Computed values

| Crystal | Symmetry | System | Method | Result |
|---|---|---|---|---|
| Ti3Ni4Al2 | P-3m1 | - | r²SCAN | signed spin polarisation of the current (majority +, minority −) 0.00 %; lowest Drude plasma frequency in any crystal direction 2.28 eV; largest principal value of the plasma frequency tensor 2.31 eV; resistivity–MFP product 17.4 10⁻¹⁶ Ω m²; resistivity–mean free path product along the most favorable axis 16.7 10⁻¹⁶ Ω m²; resistivity times electron mean free path along the axis where the product is largest 18.8 10⁻¹⁶ Ω m² |
| ScInN2 | Pmc21 | - | HSE | calculated VBM–CBM gap 2.77 eV |
| Mn3Al4 | Immm | (001) slab | r²SCAN | work function Φ 3.97 eV |
| inverse perovskite Nd3PbN | - | (110) slab | r²SCAN | surface formation energy 0.98 J m-2 |
| YRh2Si | P63/mmc | (11-23) surface | r²SCAN | surface formation energy 1.91 J m-2 |
| SrMg2P2 | P-3m1 | - | r²SCAN | mean atomic volume 23.1 A^3/atom |
| AlZr4N3 | P63/mmc | - | r²SCAN | enthalpy of formation -1.58 eV per atom |
| PbSb2Te4 | R-3m | temperature: 600, bands: hse06, carriers: holes, doping: 19 | phonons at Γ and the response to a field (r2SCAN+rVV10) | ε_s (AMSET input) 156.3; effective polar phonon frequency in energy units 17 meV |
| Hf3As2 | Pnma | (001) slab | r²SCAN | surface formation energy 1.62 J m-2 |
| NiGe(BO3)2 | R-3 | - | derived from displacements and Berry phases for the dielectric response (r2SCAN+U) | average frequency ω_avg of the polar lattice vibrations 344 cm-1 |
| La3Bi2Se | P-3m1 | - | r²SCAN | enthalpy of formation -1.61 eV per atom |
| Ta3N5 | Cmcm | - | r²SCAN | ε_∞ (r2SCAN) 9.38 |